DFT results

| compound | space group | system | functional | softest optical mode frequency at q = 0 (negative if unstable) [cm^-1] |
|---|---|---|---|---|
| Br1 C2 N1 O1 | #2 | - | HSE06+D3 | 31.66 |
| La1 Pt2 Sc1 Zn1 | #119 | (001) in-plane biaxial strain of -1.5% | DFT-HSE06 | 73.74 |
| ordered Mg<sub>0.25</sub>Hg<sub>0.75</sub>Se<sub>0.25</sub>Te<sub>0.75</sub> | #160 | (0001) in-plane biaxial strain of -1.6% | DFT-PBEsol | 16.03 |
| Be2CuInTe4 | I-42m | - | DFT (LDA) | 68.35 |